ωB97M-V//ωB97X-D3(BJ) run on gaseous SnCl3(NHtBu), name: (tert-butylamido)trichlorotin finished: energy change on structural relaxation of the anion after vertical electron attachment = -1.42 eV
a collision-limit estimate on CCSD(T)//PBE0-D3(BJ) run on gas-phase reaction TaF5(OMe2) → TaF5 + Me2O (remark: not checked against measurements) finished: maximum possible log10 k∞ at 200 °C, k∞ in s⁻¹ = 5.2, maximum possible log10 k∞ at 300 °C, k∞ in s⁻¹ = 7.3, maximum possible log10 k∞ at 400 °C, k∞ in s⁻¹ = 8.8
RPBE run on a single Nb adatom on Mo(110) (remark: the same calculation in r2SCAN+rVV10 missed its lab check on barriers) finished: adatom migration barrier for hopping in the most favorable direction = 0.433 eV
HSE06 run on H_i in a-In-W-O (In:W = 14:1), 156-atom supercell, sample 1 (remark: a learned potential made the glass; the activation energy is too high, to judge by measurements) finished: Em (long-range, from the deepest site), q = +1 = 1.51 eV
ωB97M-V//ωB97X-D3(BJ) run on vapor-phase TiCl₃(OH) splitting into neutral TiCl₃ and OH fragments (remark: not checked against measurements; unsure, as CCSD(T) disagrees) finished: bond dissociation energy at 0 K = 4.19 eV
optB88-vdW//rev-vdW-DF2 run on cyclo[CCH₂CH₂CH(O)CHCH₂CH₂CH]_ad + O_ad → cyclo[CCH(O)CH₂CH₂CCHCH₂CH₂]_ad + OH_ad on the (211) surface of Rh (remark: not checked against measurements) finished: surface reaction energy ΔE, each adsorbate in its own cell = -0.32 eV
RPBE//rev-vdW-DF2 run on PO adsorbed on Al/Co-terminated CoAl(110) (remark: the same calculation in rev-vdW-DF2 missed its lab check) finished: ΔEf (vs. H₂O(g), PH₃(g), H₂(g)) = -1.30 eV
transition-state theory on optB88-vdW//r2SCAN+rVV10 run on TiN(111) with θ(O) = 1 at the next N sites and θ(H) = 1/3 on top of the O, pentakis(dimethylamido)tantalum adsorbed, 0.93 nm² supercell, gas pressure 10 Pa (remark: not checked against measurements) finished: log10 of the fractional coverage of physisorbed or chemisorbed intact molecules in equilibrium with the gas at 250 °C, not counting reactions = -3.2
r2SCAN run on Hf₀.₅Zr₀.₅O₂:Er (12.5 cat%) in the monoclinic P21/c phase with compensating V_O on 3.12% of sites, no applied stress, one SQS realization with cell contents Hf₁₄Zr₁₄Er₄O₆₂ (remark: not checked against measurements) finished: one third of the trace of the optical dielectric tensor = 4.56
r2SCAN+rVV10 run on short-circuited capacitor of tetragonal P4mm BaTiO₃(001) with TiC(001) electrodes, 17 cation planes thick, ending in TiO2, rock-salt TiC strained to fit the film, abrupt single-domain model, at the interface that the polarization points toward (remark: not checked against measurements; the electrode is strained by up to 8.2%) finished: interfacial density of contacts between film Ti and electrode Ti atoms = 25.4 per nm², shortest interatomic distance between titanium in the film and titanium in the electrode = 2.92 Å, ⟨d⟩ of Ti(film)–Ti(electrode) contacts = 2.92 Å
r2SCAN on HSE06 geometries run on alpha-quartz SiO₂, Fe_Si, charge -1, spin 5/2, about C2 symmetry, nucleus: O with 2 Si at 1.61 to 1.63 Å, 4.31 Å from the atom with the most spin, mean of 2 alike finished: e²qQ/h for ¹⁷O = -4.83 MHz, net spin within the atom's Voronoi cell = 0.006 electrons
HSE06 run on B2 LuZn [Pm3̄m, #221], crystal structure from r2SCAN finished: product of bulk resistivity and electron mean free path, ρ₀λ, for constant mean free path = 11.1 ×10⁻¹⁶ Ω m²
optB88-vdW//r2SCAN+rVV10 run on bare tetragonal W2N(001), of the β-Mo2N type, reaction MoO2Cl2 → MoO2Cl* + Cl*, 1.46 nm² of surface per supercell (remark: not checked against measurements; its electronic state is in doubt; the product is barely a minimum; the slab has a lower form) finished: reaction energy before product desorption, relative to the separated reactants = -5.62 eV
scalar-relativistic r2SCAN run on two-atom system of uncharged Ne and Te in free space, minimum-energy electronic state among those found finished: E(next) − E(lowest) for the electron configurations found at R = 0.2 Å = 0.46 eV, E(next) − E(lowest) for the electron configurations found at R = 0.25 Å = 0.24 eV, E(next) − E(lowest) for the electron configurations found at R = 0.3 Å = 0.16 eV, E(next) − E(lowest) for the electron configurations found at R = 1.8 Å = 0.79 eV, E(next) − E(lowest) for the electron configurations found at R = 2 Å = 0.05 eV, E(next) − E(lowest) for the electron configurations found at R = 2.2 Å = 0.54 eV
rev-vdW-DF2//r2SCAN+rVV10 run on initially unpassivated silver (111) surface with chlorine adsorbed to an areal density of 6.9 atoms/nm², reaction 1/2 Cl2(g) → Cl(surface), periodic surface cell, 0.86 nm² in area (remark: r2SCAN+rVV10 missed its lab check) finished: avg. reaction energy, zero to current coverage = -1.50 eV, incremental reaction energy, averaged from 4.6 per nm² up to this coverage = -1.15 eV
harmonic transition-state theory on RPBE//rev-vdW-DF2 run on bond scission of adsorbed CH₂CCHC that gives CHCCHC* and H* on cobalt (0001) finished: lg(k_fwd/s⁻¹) at 200 °C = 8.5, lg(k_fwd/s⁻¹) at 300 °C = 9.3, lg(k_fwd/s⁻¹) at 400 °C = 9.9, common logarithm of the rate constant of the back reaction in s⁻¹ per site, at 300 °C and unit coverages = 5.7
HSE06 on r2SCAN geometries run on amorphous 5:1:6 indium-gallium-zinc oxide, Ga atom (bonded to 4 O; 3.57 Å from the defect) at an O vacancy holding one H (charge -1; as H on metal; the missing O was bonded to 2 In and 2 Zn; nearest metals Zn at 2.0 Å, Zn at 2.1 Å, In at 2.1 Å, In at 2.3 Å and In at 3.7 Å) (remark: such values missed their lab check; a learned potential made the glass; metals trap two of the electrons, and in HSE06 such forms are almost never as stable as charge +1; includes a lasting rearrangement of the glass) finished: quadrupole interaction constant C_Q of the ⁷¹Ga nucleus = 29.3 MHz
r2SCAN-D4//ωB97X-D3(BJ) run on gaseous TiCl2(OtBu), name: (tert-butoxo)dichlorotitanium (remark: not checked against measurements) finished: ionization energy without geometry relaxation = 7.83 eV, adiabatic ionization energy (AIE) = 7.56 eV, EA_v = 0.75 eV, adiabatic electron affinity = 1.12 eV, E(neutral) − E(anion) at the anion's equilibrium geometry = 1.58 eV
B2GP-PLYP-D3(BJ)//ωB97X-D3(BJ) run on gaseous BMeI, name: iodo(methyl)boron finished: adiabatic ionization energy (AIE) = 6.45 eV
transition-state theory on ωB97M(2)//PBE0-D3(BJ) run on gas-phase reaction SiEt(OMe)3 → SiH(OMe)3 + C2H4 (remark: not checked against measurements) finished: log10 of the high-pressure-limit unimolecular rate constant k∞ in s⁻¹ at 200 °C = -27.0, log10 of the high-pressure-limit unimolecular rate constant k∞ in s⁻¹ at 300 °C = -20.0, log10 of the high-pressure-limit unimolecular rate constant k∞ in s⁻¹ at 400 °C = -15.1
r2SCAN+rVV10//rev-vdW-DF2 run on MoF₂/MoSi₂(101̄1) (hexagonal phase, Si termination) (remark: the same calculation in rev-vdW-DF2 missed its lab check) finished: formation energy relative to Mo(s), HF(g) and H₂(g) = -1.69 eV
RPBE on r2SCAN+rVV10 geometries run on one Nb atom on free-standing pristine monolayer 1T-PtSe2 (remark: the same calculation in r2SCAN+rVV10 missed its lab check; may not be converged) finished: saddle-point energy for permeation relative to the free atom = -4.47 eV
PBE0-D3(BJ)//ωB97X-D3(BJ) run on gas-phase CO⁺ formation via e⁻ + GaBr₃(CO) → GaBr₃ + CO⁺ + 2e⁻ (remark: not checked against measurements) finished: thermochemical reaction threshold ΔE(0 K) = 14.28 eV
PBEsol run on a 3-atom Ta cluster on monolayer MoS2, lowest form found, unreacted with the surface (remark: the same calculation in r2SCAN+rVV10 missed its lab check; rests on an intact structure that is metastable against reacting with the surface) finished: binding energy per atom relative to isolated adatoms (positive = bound) = 2.16 eV, ΔE per atom relative to bulk metal = 3.11 eV, cohesive energy per atom of the adsorbed cluster, including its bonding to the surface, vs. free atoms (positive = bound) = 5.82 eV